Calculated properties

Compound, Symmetry, Theory, Formation enthalpy [eV atom⁻¹]
MnRu2Sb, Fm-3m, OFR2, -0.12
trigonal NaCsTa2S4, "P-3m1, trigonal", DFT (r2SCAN), -1.28
monoclinic Zn3CdS2Se2, "Cm, monoclinic", DFT (r2SCAN), -0.87
rhombohedral In4Al4NAs7, "R3m, rhombohedral", DFT (r2SCAN), -0.43
monoclinic Ca2La4Co3Ni, "Cm, monoclinic", DFT-PBEsol, -0.07
rhombohedral SrPdCl6, "R-3, rhombohedral", DFT-PBEsol, -1.19
tetragonal AuPO4, "I-4, tetragonal", hybrid DFT (HSE06), -1.31
orthorhombic TaNbCo4B4, "Cmmm, orthorhombic", RPA@r2SCAN, -0.47
hexagonal Ti4GePN2, "P-6m2, hexagonal", PET-OMat-S (machine-learned potential), -1.33
orthorhombic Ga2TaBiO8, "Cmmm, orthorhombic", DFT-PBEsol, -1.85
MoCu3, Fm-3m, hybrid DFT (HSE06), 0.48
RuZnGaAl, F-43m, OFR2, -0.08
tetragonal AgAlS2, "P42/m, tetragonal", hybrid DFT (HSE06), -0.85
rhombohedral BaGa2As2O7, "R32, rhombohedral", MACE-MPA-0 (machine-learned potential), -2.01
Hg2Zn3S2Te3, Imm2, BEEF-vdW, -0.35
rhombohedral ScLiSTe, "R-3m, rhombohedral", DFT-PBEsol, -1.40
tetragonal Hf2TaMo3, "P4mm, tetragonal", DFT (r2SCAN), -0.08
tetragonal SrLa2AlO, "P4/mmm, tetragonal", OFR2, -1.33
monoclinic AgZn2AlSe3S, "Cm, monoclinic", DFT (r2SCAN), -0.82
monoclinic ScSb3STe5, "Pm, monoclinic", rVV10, -0.45
monoclinic Mg2AgInSe4, "Cm, monoclinic", DFT (r2SCAN), -0.98
monoclinic MgCdVO4, "Cm, monoclinic", DFT-PBEsol, -1.99
cubic MgPtCuTl, "F-43m, cubic", optPBE-vdW, -0.17
monoclinic ordered Ge0.75Sn0.25, "C2/m, monoclinic", PET-OMAD-S (machine-learned potential), 0.03